First-principles data

We ran r2SCAN+U on the (110) surface of MgNiP2O7 in C2 (on: cation) and found that its energy change upon CO adsorption on a metal or metalloid ion is -0.68 eV, its energy change upon H2O adsorption on a metal or metalloid ion is -1.13 eV and its E_ads(CO) − E_ads(H2O) on a metal or metalloid ion is 0.45 eV.

When Cd6Zr7TcB14O42(12-32) in R-3, rhombohedral (on: cation) is calculated with DFT-r2SCAN, the energy change upon CO adsorption on a metal or metalloid ion is -2.12 eV, the energy change upon H2O adsorption on a metal or metalloid ion is -0.60 eV and the E_ads(CO) − E_ads(H2O) on a metal or metalloid ion is -1.51 eV.